According to RPBE on rescaled r²SCAN geometries, an unsupported (100) film with a thickness of 1.16 nm, made of Ir [No. 225] (slab of 6 atomic layers, ordered H adlayer (6.7 atoms/nm²) on the top surface, 300 K, transport along [011]) (remark: not checked against measurements) has a ballistic-limit G/W (chemical potential shift Δμ = -0.2 eV) of 21.2 G₀/nm, a ballistic-limit G/W (chemical potential shift Δμ = -0.1 eV) of 19.7 G₀/nm, a ballistic-limit G/W (chemical potential shift Δμ = +0.1 eV) of 19.1 G₀/nm and a ballistic-limit G/W (chemical potential shift Δμ = +0.2 eV) of 19.9 G₀/nm.